DFT results

Within DFT (r2SCAN), a neutral V vacancy (next to 3 C and 3 N) in Nb3V2C2N3 (space group P3m1) (40-atom cell) is found to have a near-Fermi-level density of states (DOS, window half-width ≈ 0.4 eV) of 0.411 states/eV per atom.

The (100) surface of AuCu2SiS4 (space group I-42m) (8.0 Å film) was studied in DFT (PBEsol), where its surface energy γ equals 0.56 J m⁻².

B-site Ga (Ga_{B}) (site 6 of 6) in B6As5Sb (space group Pm, monoclinic) (sublattice concentration 1/24) was studied in hybrid DFT (HSE06), where its calculated maximum gap around the Fermi energy equals 1.473 eV and its calculated energy of the lowest unoccupied state relative to the highest occupied state equals 1.473 eV.

Si-site As (As_{Si}) in RuNi3Si8 (space group Fmmm, orthorhombic) (sublattice concentration 1/16) was studied in DFT (PBEsol), where its near-Fermi-level density of states (DOS, window half-width ≈ 0.4 eV) equals 0.221 states/eV per atom.